formula  space group  functional  calculated band gap Eg [eV]
V7S8  C2  DFT-HSE06  0.83
CuGe3P4  Pmn21  DFT-r2SCAN  0.00
Ni4Pd15Pt  P4/mmm  DFT-r2SCAN  0.00
Zn2PdCl8  C2/m  DFT-HSE06  2.07
NpO5Sr2  C2/c  DFT-HSE06  4.10
AgCl2K5O2  Cmmm  DFT-HSE06  3.31
C10H18Cu3N4O16P4  P-1  DFT-HSE06  3.73
SrCuAs  P-6m2  DFT-HSE06  0.00
Yb(IO3)3·2H2O  P-1  DFT-HSE06  4.42
GeAs4Te7  P-3m1  DFT-HSE06  0.52
BaI8Rb6  Fm-3m  DFT-HSE06  5.05
CaO9Sr2Ti3  P4/mmm  DFT-HSE06  3.35
GeNa2S4Te  I-4  DFT-HSE06  2.66
O4PtSr2  Pbam  DFT-r2SCAN  1.14
Au6CuGe  I4/mmm  DFT-r2SCAN  0.00
BaNi2Rh  Pmmn  DFT-r2SCAN  0.00